Calculated properties

optB88-vdW//r²SCAN+rVV10 run on amorphous HfO2 with 6.7 OH per 100 Å² of surface, reaction CoCp(CO)2 → Co(CO)2* + C5H5* (CoCp(CO)2 = dicarbonyl(cyclopentadienyl)cobalt), 1.19 nm² supercell (remark: not checked against measurements; one patch of a glass that a learned potential made) finished: ΔE, separated reactants → adsorbed products = 0.44 eV
transition-state theory on r²SCAN+rVV10 run on clean TiN(100), WOCl4 adsorbed on a full inhibitor layer of aniline (bound by aniline → C6H6N* + ½ H2; 4.5 per nm²), less one molecule per cell,, 1.78 nm² supercell, gas pressure 10 Pa (remark: not checked against measurements; with estimated vibrations) finished: log10 of the fractional coverage of physisorbed or chemisorbed intact molecules in equilibrium with the gas at 400 °C, not counting reactions = 0.0